First-principles data

interstitial H near the interface of amorphous HfO2 on monolayer WSe2 (0.3 Å into the monolayer WSe2 from interface 2, bonded to 1 O at charge +1, bonded to 1 Se at charge -1) was studied in TASK (remark: one site in one model; shallow levels aren't counted; includes a wider rearrangement of the stack; the defect moves or rebonds away from this site; its depth differs with its charge), where its stable charge across the gap of monolayer WSe2 equals 1 e.